Computed values

Formula  Symmetry  Functional  Remark  Magnetic moment per atom [μB per atom]
CrTiNb10Te16  Pm  DFT-r2SCAN  the magnetic order is undecided  0.1
SrMg3Be4Si8P16  P-4  LAK  -  0.0
K2MnAlO4  I-4  r2SCAN+U  -  0.0
Ni5Ir10Au3  P4/mmm  DFT-r2SCAN  the magnetic order is undecided  0.0
Hf2PtAuAlN  P3m1  DFT-r2SCAN  -  0.0
Fe4C13O12S4  P-1  r2SCAN+rVV10  -  0.0
YAgO2  P63/mmc  DFT-r2SCAN  -  0.0
Cs3AsSe4  Pnma  HSE06+D3  -  0.0